First-principles data

compound & space group & theory & remark & result \\
\hline
Tl2NiBr5 & I4mm & SevenNet-l3i5 (machine-learned potential) & doubtful: it relaxed to a cell whose proportions differ from the given one's by over 8% & elastic stiffness constant C44 4.27 GPa; ν_VRH 0.358; v_L (polycrystal) 1.845 km s⁻¹; speed of sound (shear waves, polycrystal) 0.867 km s⁻¹; θ_D^el 89.99 K \\
BaLaNi2As2 & P-3m1 & SevenNet-l3i5 (machine-learned potential) & - & elastic stiffness constant C44 28.10 GPa; ν_VRH 0.339; v_L (polycrystal) 4.064 km s⁻¹; speed of sound (shear waves, polycrystal) 2.005 km s⁻¹; θ_D^el 237.5 K \\
cubic Zn4SiGeO8 & No. 216 & DFT-PBEsol & - & elastic stiffness constant C44 85.31 GPa; ν_VRH 0.336; v_L (polycrystal) 7.075 km s⁻¹; speed of sound (shear waves, polycrystal) 3.516 km s⁻¹; θ_D^el 544.5 K \\
trigonal Hg3Se2Te & No. 156 & DFT-PBEsol & - & elastic stiffness constant C44 11.35 GPa; ν_VRH 0.371; v_L (polycrystal) 2.844 km s⁻¹; speed of sound (shear waves, polycrystal) 1.286 km s⁻¹; θ_D^el 137.8 K \\
MgTiNi2 & Fm-3m & hybrid DFT (HSE06) & - & elastic stiffness constant C44 64.17 GPa; ν_VRH 0.348; v_L (polycrystal) 5.821 km s⁻¹; speed of sound (shear waves, polycrystal) 2.808 km s⁻¹; θ_D^el 396.7 K \\
NaRhS2 & P-3m1 & SevenNet-0 (machine-learned potential) & - & elastic stiffness constant C44 17.23 GPa; ν_VRH 0.346; v_L (polycrystal) 4.678 km s⁻¹; speed of sound (shear waves, polycrystal) 2.271 km s⁻¹; θ_D^el 287.7 K \\
rhombohedral In7P3As4 & No. 160 & DFT-PBEsol & - & elastic stiffness constant C44 25.06 GPa; ν_VRH 0.294; Vickers hardness (empirical model) 4.309 GPa; v_L (polycrystal) 4.314 km s⁻¹; speed of sound (shear waves, polycrystal) 2.329 km s⁻¹; θ_D^el 258.1 K \\
tetragonal WAl & No. 129 & PET-OMAD-S (machine-learned potential) & - & elastic stiffness constant C44 129.9 GPa; ν_VRH 0.308; v_L (polycrystal) 5.030 km s⁻¹; speed of sound (shear waves, polycrystal) 2.648 km s⁻¹; θ_D^el 356.1 K \\
trigonal TaTiSiC3 & No. 156 & PET-OMat-S (machine-learned potential) & - & elastic stiffness constant C44 42.18 GPa; ν_VRH 0.325; v_L (polycrystal) 6.417 km s⁻¹; speed of sound (shear waves, polycrystal) 3.268 km s⁻¹; θ_D^el 467.8 K \\
La2Co2AlSi & P4mm & MACE-MPA-0 (machine-learned potential) & - & elastic stiffness constant C44 18.03 GPa; ν_VRH 0.246; v_L (polycrystal) 3.475 km s⁻¹; speed of sound (shear waves, polycrystal) 2.017 km s⁻¹; θ_D^el 242.0 K \\
tetragonal Y4Ir3Pd & No. 123 & PET-OMat-S (machine-learned potential) & - & elastic stiffness constant C44 45.98 GPa; ν_VRH 0.389; v_L (polycrystal) 3.782 km s⁻¹; speed of sound (shear waves, polycrystal) 1.610 km s⁻¹; θ_D^el 197.9 K \\
rhombohedral Rb4PI & No. 166 & PET-OMat-S (machine-learned potential) & - & elastic stiffness constant C44 5.10 GPa; ν_VRH 0.276; v_L (polycrystal) 2.334 km s⁻¹; speed of sound (shear waves, polycrystal) 1.298 km s⁻¹; θ_D^el 115.1 K \\